DFT results

[GGA-PBEsol] AsOScZn (space group P4/nmm): K0 = 89 GPa
[GGA-PBEsol] CuSbTe2 (space group Pnma): K0 = 43 GPa
[r²SCAN] AlInSn2 (space group P4/mmm): K0 = 44 GPa
[PET-OMAD-S (machine-learned potential)] CaGa2Se2Te2 (space group C2): K0 = 14 GPa
[optB88-vdW] OsY3Zn2 (space group P4/mmm): K0 = 78 GPa
[HSE06] CaRu2GeP (space group I4mm): K0 = 122 GPa
[HSE06] Sc3Ni2Zn (space group P4/mmm): K0 = 97 GPa
[GGA-PBEsol] GaGeMg4Pt2 (space group P-6m2): K0 = 97 GPa
[SevenNet-l3i5 (machine-learned potential)] AgCuHgI4 (space group I-4): K0 = 9 GPa
[GGA-PBEsol] GaSnTi4 (space group P-6m2): K0 = 127 GPa
[HSE06] Bi3Cd4Cs (space group P4/mmm): K0 = 20 GPa
[MACE-MPA-0+D3(BJ) (machine-learned potential)] Ga2GeSe (space group I-42d): K0 = 56 GPa
[PET-OMat-S (machine-learned potential)] Hg4Mg2S5Se (space group Cm): K0 = 50 GPa
[GGA-PBEsol] Au2CuSnSr (space group I-4m2): K0 = 77 GPa
[rVV10] MgSnS2 (space group P63mc): K0 = 40 GPa
[EAM (force field)] Cu5W (space group C2/m) (remark: doubtful: the cell is unstable against strain in DFT): K0 = 116 GPa
[PET-OMAD-S (machine-learned potential)] CdHgMgTe3 (space group P-4m2): K0 = 38 GPa
[MACE-MPA-0 (machine-learned potential)] Mn2Ta3Ti4V (space group Amm2): K0 = 145 GPa
[PET-OMAD-S+D3(BJ) (machine-learned potential)] CsRbS2 (space group Pmc2_1): K0 = 22 GPa
[HSE06] NiSiZr (space group Imma): K0 = 179 GPa
[PET-OMat-S (machine-learned potential)] RbVOBr3Cl (space group P1) (remark: doubtful: it relaxed to a cell whose proportions differ from the given one's by over 8%): K0 = 5 GPa
[PET-OMat-S (machine-learned potential)] CuGaMg2Se4 (space group I-42m): K0 = 52 GPa
[HSE06] TiRuAl6 (space group P4/mmm): K0 = 134 GPa
[HSE06+D3(BJ)] Br3ClSr4Te2 (space group Cm): K0 = 33 GPa